Computed values

crystal & symmetry & case & theory & remark & result \\
\hline
MgCu4Sn & F-43m & - & LDA & - & formation energy per atom -0.15 eV/atom \\
B1 calcium telluride & - & +4.5% (110) biaxial strain, out-of-plane dimension fixed & PBEsol & - & E(ε) − E(0) 34.23 meV atom⁻¹; average in-plane stress (σ_xx + σ_yy)/2 (tensile > 0) 3.553 GPa \\
AlBPSb & P3m1 & -1% biaxial strain in the (0001) plane & PBEsol on HSE06 bands + spin-orbit coupling & - & orientation-averaged electron mobility at 300 K 748.9 cm²/(V s); electron mobility (strain-plane average, 300 K) 647.8 cm²/(V s); 300 K electron mobility, perpendicular to the plane of strain 950.9 cm²/(V s); Tr(μ_h)/3 at T = 300 K 1301 cm²/(V s); 300 K average hole mobility in the plane of the applied strain 1724 cm²/(V s); 300 K hole mobility in the direction normal to the strained plane 454.3 cm²/(V s) \\
trigonal GaB₂P₃ & P3m1 & +0.8% (0001) biaxial strain & LDA & - & E(ε) − E(0) 1.437 meV atom⁻¹; average in-plane stress (σ_xx + σ_yy)/2 (tensile > 0) 2.124 GPa \\
orthorhombic ordered Mg₀.₂Zn₀.₈Se₀.₂Te₀.₈ & Imm2 & - & LDA & - & hole effective mass m_h* harmonically averaged over directions 0.231 m_e \\
tetragonal HfAlC₂ & P4/mmm & ε_[001] = -1.2%, uniaxial & HISS & - & calculated energy band gap 0.00 eV \\
trigonal ZrSi₂Ge₃ & P3m1 & - & LAK & - & volume per atom 24.8 A^3/atom \\
monoclinic Mg₂Sn₃PbAs₄ & Pm & - & HSE06 & - & mean density of states in a window of roughly ±0.4 eV centred on E_F 0.215 states/eV per atom; alloy formation enthalpy from the R3̄m parent compounds MgSn₂As₂ and MgPb₂As₂ 4.435 meV atom⁻¹ \\
tetragonal Bi₃O₄Br & P4/mmm & - & PBEsol & - & total (electronic + ionic) dielectric constant 34.2 \\
cubic LiNbIrIn & F4̄3m & - & RPA@r2SCAN & - & formation energy per atom -0.48 eV/atom \\
tetragonal lithium indium sulfide (LiInS₂) & P4̄m2 & - & r2SCAN & - & electron band mass 0.25 m_e \\
Heusler ZrCu₂In & - & external pressure of 2 GPa & PBEsol & - & elastic tensor component C44 83.28 GPa; VRH Poisson's ratio 0.319; longitudinal sound velocity v_l (polycrystalline) 5.012 km/s; polycrystalline transverse sound velocity 2.587 km/s; θ_D from the mean sound velocity 344.0 K \\
Hg2ZnSeTe2 & Imm2 & - & SOGGA11 & - & volume per atom 33.7 A^3/atom \\
tetragonal Ni₂PtMn & P4/mmm & in the Ni₂PtPd lattice & SOGGA & - & net spin moment 1.20 μB/atom \\
hexagonal HfPtAl & P6₃/mmc & in the TiPtAl lattice & PBEsol & without LO-TO splitting & highest optical phonon frequency at Γ 365 cm⁻¹ \\
orthorhombic YWN₃ & Cmcm & - & r2SCAN & - & formation energy per atom -1.20 eV/atom \\
hexagonal MgW₄AlC₂ & P6̄m2 & - & r2SCAN & - & mean density of states in a window of roughly ±0.2 eV centred on E_F 0.535 states/eV per atom \\
triclinic HgGaAlTeS₂Se & P1 & - & optB86b-vdW & - & hole effective mass m_h* harmonically averaged over directions 0.346 m_e \\
cubic InNiBi & F4̄3m & in the InNiSb lattice & LDA & - & net spin moment 0.00 μB/atom \\
trigonal TaWSe₂Te₂ & P3m1 & - & r2SCAN & - & mean density of states in a window of roughly ±0.2 eV centred on E_F 0.474 states/eV per atom \\
tetragonal Y₂AgO₂ & I4/mmm & - & r2SCAN & - & lowest ω_opt(Γ) (< 0 if imaginary) 70.20 cm⁻¹ \\
tetragonal ordered Mg₀.₂Cd₀.₈Te & I4̄ & - & r2SCAN & - & volume per atom 34.9 A^3/atom \\
RuPt & P4/mmm & +6.75% shear strain between [100] and [001] & HSE06 & - & mean density of states in a window of roughly ±0.2 eV centred on E_F 1.067 states/eV per atom; mean Fermi velocity ⟨v_F⟩ 5.744 10⁵ m/s; E(ε) − E(0) 44.70 meV atom⁻¹; shear stress 14.96 GPa \\
cubic Hf₂IrCu & Fm3̄m & - & PBEsol & without LO-TO splitting & highest optical phonon frequency at Γ 144 cm⁻¹ \\